Calculated properties

Q: What does r2SCAN meta-GGA give for Ge replacing As (GeAs) in Ag<sub>3</sub>AsS<sub>4</sub> (silver tetrathioarsenate) [No. 215] (substituted fraction x = 1/4) (remark: doubtful)?
A: The N(E) within ~0.4 eV of E<sub>F</sub> is 0.188 states/eV per atom.

Task: estimate the rSCAN result for a neutral Zr vacancy in ZrMoS4 [Pmma] (24-atom cell).
Answer: N(E) within ~0.4 eV of E<sub>F</sub> 0.527 states/eV per atom

Q: What does DFT (PBEsol) give for Hf replacing Ta (HfTa) (3-fold site) in Ta<sub>2</sub>Nb<sub>2</sub>C<sub>3</sub> [No. 160] (substituted fraction x = 1/8)?
A: The N(E) within ~0.4 eV of E<sub>F</sub> is 0.372 states/eV per atom.

Task: estimate the revPBE result for Ga replacing Si (GaSi) in Si<sub>2</sub>CGe [No. 115] (x_Ga = 25%).
Answer: N(E) within ~0.4 eV of E<sub>F</sub> 0.130 states/eV per atom

Q: What does r2SCAN meta-GGA give for a neutral vacancy on the N sublattice (VN) in TaN (tantalum(III) nitride) [No. 194] (36-atom supercell)?
A: The N(E) within ~0.4 eV of E<sub>F</sub> is 0.191 states/eV per atom.

Task: estimate the PW91 result for Bi replacing Sn (BiSn) in MgCu<sub>4</sub>Sn [No. 216] (substituted fraction x = 1/4).
Answer: N(E) within ~0.4 eV of E<sub>F</sub> 0.203 states/eV per atom

Q: What does DFT-LDA give for GaAlNAs [No. 156]?
A: The N(E) within ~0.4 eV of E<sub>F</sub> is 0.095 states/eV per atom.

Q: What does rev-vdW-DF2 give for Cu replacing Fe (CuFe) in FeI<sub>2</sub> (iron diiodide) [No. 164] (substituted fraction x = 1/8)?
A: The N(E) within ~0.4 eV of E<sub>F</sub> is 1.037 states/eV per atom, the spin polarisation near the Fermi level is -11.86 %, the net spin magnetization integrated over the cell is 3.308 μ_B and the largest local spin magnetic moment μ<sub>spin</sub> is 3.379 μ_B.

Q: What does vdW-DF-C09 give for TaMo<sub>3</sub>Se<sub>8</sub> [No. 8]?
A: The N(E) within ~0.4 eV of E<sub>F</sub> is 0.348 states/eV per atom.

Task: estimate the DFT-LDA result for a neutral vacancy on the Fe sublattice (VFe) (next to 8 Fe) in Fe<sub>5</sub>Co<sub>3</sub> [No. 229] (32-atom supercell).
Answer: N(E) within ~0.4 eV of E<sub>F</sub> 0.886 states/eV per atom, spin polarisation near the Fermi level -43.63 %, net spin magnetization integrated over the cell 69.16 μ_B and largest local spin magnetic moment μ<sub>spin</sub> 2.608 μ_B

Task: estimate the DFT-LDA result for Nb<sub>3</sub>VSe<sub>4</sub>Te<sub>4</sub> [No. 156].
Answer: N(E) within ~0.4 eV of E<sub>F</sub> 0.728 states/eV per atom, spin polarisation near the Fermi level -3.34 % and largest local spin magnetic moment μ<sub>spin</sub> 0.871 μ_B

Task: estimate the DFT (PBEsol) result for Au replacing Ru (AuRu) in RuNiSi<sub>4</sub> [No. 123] (substituted fraction x = 1/4).
Answer: N(E) within ~0.4 eV of E<sub>F</sub> 0.261 states/eV per atom